First-principles data

bare Cu(111), tetrakis(dimethylamido)hafnium adsorbed on a full inhibitor layer of CF3COOH (bound by CF3COOH → C2O2F3* + ½ H2; 6.1 per nm²), 1.48 nm² cell, gas at 10 Pa by transition-state theory on rev-vdW-DF2//r²SCAN+rVV10 (remark: not checked against measurements; the adsorbed precursor is ionized, so this holds only at about one per cell; with estimated vibrations) => log10(θ) at adsorption-desorption equilibrium for the intact molecule, 250 °C, reactions ignored -6.9